{"formula": "PtNiCu2Al6", "sg": "Cm", "case": "(010) surface, 4.1 Å film", "xc": "PBEsol", "work function Φ [eV]": 4.68}
{"formula": "Nb2TaGe2 (100) surface", "sg": "P4/mbm", "case": "10.2 Å film", "xc": "r²SCAN", "surface energy γ [J/m2]": 2.19}
{"formula": "Al6AgNiRu2", "sg": "C2", "case": "Zn replacing Al (Zn_Al) (site 4 of 6), 1 in 18", "xc": "r2SCAN+SOC", "remark": "doubtful: it includes the strain energy of another functional's geometry", "substitution energy E_sub [eV]": 0.80}
{"formula": "calcium orthosilicate (Ca2SiO4)", "sg": "C2/c", "case": "(001) surface, 14.9 Å film", "xc": "r²SCAN", "IP [eV]": 6.80}
{"formula": "dialuminum triselenide (Al2Se3)", "sg": "Cm", "xc": "HSE06", "a-axis lattice constant [Å]": 6.846, "unit-cell parameter b [Å]": 11.66, "lattice parameter c [Å]": 3.845, "density ρ [g/cc]": 3.804, "mean nearest-neighbour (NN) spacing [Å]": 2.361, "average nearest-neighbor distance around Se (CN = 2) [Å]": 2.393, "measured": "Al2Se3 (α): density 3.91 g/cm³"}
{"formula": "Ba2MgZn3Si4", "sg": "P-4m2", "case": "In substituting for Zn (4-fold site), 1 in 12", "xc": "r2SCAN+SOC", "density of electronic states g(E) within roughly 0.4 eV on either side of the Fermi level [states/eV per atom]": 0.215}
{"formula": "Y3AgZn2", "sg": "P4/mmm", "xc": "r²SCAN", "density of electronic states g(E) within roughly 0.4 eV on either side of the Fermi level [states/eV per atom]": 0.725}
{"formula": "HgPb5Te6 (010) surface", "sg": "C2/m", "case": "6.8 Å film", "xc": "PBEsol", "work function Φ [eV]": 4.35}
{"formula": "SnZrCa2P3N", "sg": "Pm", "xc": "HSE06", "remark": "doubtful: it includes the strain energy of another functional's geometry", "enthalpy of mixing ΔH_mix from the P2/m end members Ca2ZrSnN4 and Ca2ZrSnP4 [meV/atom]": 64.98}
{"formula": "In3PtPrMg", "sg": "Pmma", "xc": "MACE-MPA-0 (machine-learned potential)", "formation energy [eV/atom]": -0.58}
{"formula": "Al7GaSb7As", "sg": "Pmm2", "xc": "PBEsol", "formation energy [eV/atom]": -0.13}
{"formula": "gallium monosulfide (GaS)", "sg": "Pnnm", "xc": "PET-MAD-S 1.6 (machine-learned potential)", "formation energy [eV/atom]": -0.73, "measured": "GaS (P63/mmc): formation enthalpy -46.4 kcal/mol (298 K, combustion calorimetry)"}
{"formula": "LaTaO4", "sg": "Cmc21", "case": "Hf substituting for La, 1 in 4", "xc": "PBEsol", "substitution energy E_sub [eV]": 1.60}
{"formula": "Sn4Ni", "sg": "P4/nbm", "xc": "PBEsol", "a-axis lattice constant [Å]": 6.256, "lattice parameter c [Å]": 5.684}
{"formula": "YFBr2", "sg": "P6_3/mmc", "xc": "HSE06+D3", "a-axis lattice constant [Å]": 3.960, "lattice parameter c [Å]": 14.36, "density ρ [g/cc]": 4.560, "mean nearest-neighbour (NN) spacing [Å]": 2.635, "average layer-to-layer distance [Å]": 7.180}
{"formula": "Bi2Sr3Ba3SbCl3", "sg": "Cm", "xc": "HISS", "bulk elastic modulus [GPa]": 13}
{"formula": "Bi2Sn2Ca", "sg": "Cmcm", "case": "neutral vacancy on the Sn sublattice (V_Sn) (site 1 of 2), 30-atom cell, from the pure elements", "xc": "r²SCAN", "formation energy [eV]": 0.08}
{"formula": "silicon diphosphate (SiP2O7)", "sg": "P2_1/c", "case": "neutral vacancy on the O sublattice (V_O) (site 2 of 4), 40-atom cell, from the pure elements", "xc": "r²SCAN", "formation energy [eV]": 4.77}
{"formula": "Ni4PtFe4Mn (110) surface", "sg": "P4mm", "case": "7.2 Å film", "xc": "r²SCAN", "total magnetic moment per atom [Bohr magnetons per atom]": 1.94}
{"formula": "Mo4V (0001) surface", "sg": "R-3m", "case": "4.5 Å film", "xc": "PBEsol", "surface energy γ [J/m2]": 3.40}
{"formula": "Li2H6S3O", "sg": "Cm", "xc": "rev-vdW-DF2", "remark": "doubtful: the cell and its end members may not have kept one structure", "enthalpy of mixing ΔH_mix from the C2/m end members LiH3O2 and LiH3S2 [meV/atom]": 53.72}
{"formula": "SnGe3S2Se2", "sg": "R3m", "case": "(11-20) surface, 3.9 Å film", "xc": "HSE06", "theoretical VBM–CBM gap [eV]": 1.66}
{"formula": "Bi2S3O12", "sg": "C2/c", "case": "Ti replacing Bi (Ti_Bi), 1 in 4", "xc": "r2SCAN+D3(BJ)", "remark": "doubtful: differences from other cells or methods may come from unequal k-meshes, smearings or other settings", "largest atomic spin magnetic moment [Bohr magnetons]": 0.801}
{"formula": "Sn2ZnNa2S6", "sg": "Fdd2", "case": "Sb replacing Sn (Sb_Sn), 1 in 8", "xc": "HSE06", "theoretical HOMO-LUMO gap [eV]": 0.000}
{"formula": "ZnNiIrTa (100) surface", "sg": "I-4m2", "case": "5.8 Å film", "xc": "r²SCAN", "mean nearest-neighbour (NN) spacing [Å]": 2.567, "film thickness measured between the outermost atomic centers [Å]": 4.224, "minimum nearest-neighbour distance [Å]": 2.460}
{"formula": "Ca2PdCuAl4", "sg": "Amm2", "case": "neutral Ca vacancy (next to 10 Al and 3 Pd), 32-atom cell", "xc": "HSE06", "density of electronic states g(E) within roughly 0.4 eV on either side of the Fermi level [states/eV per atom]": 0.339}
{"formula": "AlNi4Y2Si3", "sg": "C222", "xc": "HISS", "density of electronic states g(E) within roughly 0.4 eV on either side of the Fermi level [states/eV per atom]": 0.382}
{"formula": "scheelite lutetium orthoniobate (001) surface", "sg": "I4_1/a", "case": "8.1 Å film", "xc": "HSE06", "electron affinity [eV]": 3.10}
{"formula": "Al5Ti (010) surface", "sg": "C2/m", "case": "12.8 Å film", "xc": "PBEsol", "work function Φ [eV]": 3.99}
{"formula": "Sc2SbBi (100) surface", "sg": "Pbcm", "case": "8.3 Å film", "xc": "N12", "theoretical VBM–CBM gap [eV]": 0.00}
{"formula": "ZnCd4S3Se2", "sg": "Cm", "xc": "r²SCAN", "harmonic mean of the directional hole effective masses [m_0]": 0.333}
{"formula": "scheelite-type CaMoO4", "sg": "I41/a", "case": "Ti substituting for Mo, 1 in 8", "xc": "SCAN+rVV10", "remark": "doubtful: it includes the strain energy of another functional's geometry", "substitution energy E_sub [eV]": 2.14}